DFT-PBEsol run on MgHgS2 (R-3m) finished: electron effective mass m* = 0.27 m_0
DFT-PBEsol run on Mg2Cd3ZnTe6 (C222, orthorhombic) finished: electron effective mass m* = 0.10 m_0
HLE16 run on Rb3AuSeS (R3c, rhombohedral) finished: electron effective mass m* = 0.53 m_0
DFT (LDA) run on Cs5CuO2Te (P4/mmm, tetragonal) finished: electron effective mass m* = 0.46 m_0
HSEsol+SOC run on NaScCuAgCl6 (R3, rhombohedral) finished: electron effective mass m* = 2.51 m_0
HSEsol run on Zn4GeSe5 (I4, tetragonal) finished: electron effective mass m* = 0.24 m_0
DFT-PBEsol run on Li2SrGeSe2S2 (Fmm2) finished: electron effective mass m* = 0.40 m_0
TM run on AlHfTaO6 (P42nm, tetragonal) finished: electron effective mass m* = 1.01 m_0
hybrid DFT (HSE06) run on CsRbSe (F-43m) finished: electron effective mass m* = 0.34 m_0
EV93 run on ordered NaSn0.5Ge0.5I3 (R3, rhombohedral) (remark: doubtful) finished: electron effective mass m* = 0.40 m_0
DFT (r2SCAN) run on Mg2CdTe2Se (Cmc21, orthorhombic) finished: electron effective mass m* = 0.19 m_0
mBJ run on ScAgCr2O8 (I-4m2, tetragonal) finished: electron effective mass m* = 1.88 m_0
DFT (r2SCAN) run on RbScTe2 (P63/mmc, hexagonal) finished: electron effective mass m* = 0.68 m_0
DFT-PBEsol run on K3Ag3Sb2 (R-3m, rhombohedral) finished: electron effective mass m* = 0.24 m_0
TM run on BaMg3O4 (Cmmm, orthorhombic) finished: electron effective mass m* = 0.29 m_0
DFT (LDA) run on ordered SrGe2Te2.5S0.5 (C2/m, monoclinic) finished: electron effective mass m* = 0.12 m_0
LDA+SOC run on K2Be2PAs (P-6m2) (remark: doubtful) finished: electron effective mass m* = 0.28 m_0
DFT (r2SCAN) run on CaGaAlS4 (Cmcm, orthorhombic) finished: electron effective mass m* = 0.49 m_0
DFT (r2SCAN) run on CdAlSbSe (R3m, rhombohedral) finished: electron effective mass m* = 0.12 m_0
DFT-PBEsol run on ZnCdO4 (P21/c) (remark: doubtful) finished: electron effective mass m* = 1.35 m_0
DFT-PBEsol run on LiCaCl3 (R3c, rhombohedral) finished: electron effective mass m* = 0.44 m_0
r2SCAN+D3(BJ) run on langasite-type Ca3Al3Si2NbO14 (remark: doubtful) finished: electron effective mass m* = 2.96 m_0
DFT (r2SCAN) run on Fr2LiTl3Cl6 (Amm2, orthorhombic) finished: electron effective mass m* = 0.61 m_0
r2SCAN+D4 run on CuSbS4 (C2/c, monoclinic) (remark: doubtful) finished: electron effective mass m* = 0.85 m_0
DFT-PBEsol run on K2HfH6 (P-62m, hexagonal) finished: electron effective mass m* = 1.28 m_0
DFT (r2SCAN) run on MgCdZnTe3 (R3m, rhombohedral) finished: electron effective mass m* = 0.14 m_0
DFT-PBEsol run on Rb2ZrClI4Br (I4mm, tetragonal) (remark: doubtful) finished: electron effective mass m* = 0.99 m_0
rVV10 run on Mo3S5Se (P3m1) finished: electron effective mass m* = 0.69 m_0
GFN1-xTB (tight binding) run on AlB4N5 (I-4, tetragonal) finished: electron effective mass m* = 1.96 m_0
mBEEF run on Ba3BeN2Se (P4/mmm, tetragonal) finished: electron effective mass m* = 0.46 m_0
MS0 run on MgCu2SiS3Se (Cm, monoclinic) finished: electron effective mass m* = 0.25 m_0
DFT (LDA) run on Na2LaBiTe4 (P2/m, monoclinic) finished: electron effective mass m* = 0.23 m_0